Simulation summary

According to r²SCAN, Ti<sub>2</sub>NbP [Pnma, orthorhombic] has a real part ε<sub>1</sub> of the complex permittivity for 633 nm light of 2.4 and an imaginary relative permittivity (2nk) at 633 nm of 26. According to r²SCAN+U, CoPO<sub>4</sub>·H<sub>2</sub>O [C2/c, monoclinic] has a conduction-band effective mass of 17.00 mₑ. At the r²SCAN shifted to the HSE06 gap level, NaC<sub>3</sub>O<sub>3</sub>N<sub>3</sub>H<sub>3</sub>Cl [P6<sub>3</sub>/mmc, hexagonal] shows a long-wavelength index of refraction of 1.64, a high-frequency dielectric constant of 2.70, a 589 nm refractive index of 1.66, a birefringence in the long-wavelength limit of 0.285, a refractive-index anisotropy at 589 nm of 0.304 and an Abbe number (ν<sub>d</sub>) of 42. At the r²SCAN level, Zr<sub>2</sub>AgZn<sub>2</sub> [P4/mbm, tetragonal] shows a Bader volume averaged over Zr sites of 16.3 Å³, a Bader volume averaged over Ag sites of 23.1 Å³ and a Bader volume averaged over Zn sites of 18.0 Å³. At the r²SCAN+rVV10 level, SrAg<sub>2</sub>PbCl<sub>8</sub> [P-1, triclinic] shows an electric field gradient V<sub>zz</sub> at Ag of 0.44 ×10²¹ V/m², an Ag quadrupolar asymmetry parameter η<sub>Q</sub> of 0.33, an electric field gradient V<sub>zz</sub> at Sr of -1.08 ×10²¹ V/m², a Sr quadrupolar asymmetry parameter η<sub>Q</sub> of 0.24, a Sr quadrupolar coupling magnitude of 7.95 MHz and a maximum strontium nuclear quadrupole resonance (NQR) frequency of 1.32 MHz. According to r²SCAN, Sr<sub>3</sub>Pd<sub>7</sub>Zn<sub>2</sub> [R-3m, rhombohedral] has a compression modulus of 95 GPa. According to r²SCAN, TiNi2Rh [P4/mmm] has an avg. Im ε<sub>inter</sub> for λ from 800 to 2500 nm of 29. At the r²SCAN+rVV10 level, C15H23NO [C2] shows a compression modulus of 10 GPa. According to r²SCAN, HfPdGe [P2<sub>1</sub>/m, monoclinic] (remark: metallic, and in good metals electrons carry most of the heat) has a bulk/shear modulus ratio of 2.05, a compressional wave velocity of 4.86 km s⁻¹, a shear wave velocity of 2.65 km s⁻¹, an average speed of sound of 2.95 km s⁻¹, a θ<sub>Debye</sub> of 343 K and a lower limit of lattice thermal conductivity of 0.86 W m-1 K-1. According to r²SCAN+rVV10, CsNaThBr<sub>6</sub> [P-31c, trigonal] has a barycentre of the filled part of the Br 4p band referenced to the valence band edge E<sub>v</sub> of -0.81 eV. At the r²SCAN level, La<sub>2</sub>CuZn<sub>4</sub>Ga<sub>3</sub> [P-4m2, tetragonal] shows a first-neighbor distance r(Zn–Ga) of 2.49 angstrom, a first-neighbor distance r(Cu–Zn) of 2.51 angstrom and a first-neighbor distance r(La–Ga) of 3.27 angstrom. At the r²SCAN+U level, K<sub>2</sub>Cu<sub>3</sub>ZrF<sub>12</sub> [C2, monoclinic] shows a Zr quadrupolar coupling magnitude of 7.44 MHz and a maximum zirconium nuclear quadrupole resonance (NQR) frequency of 2.01 MHz.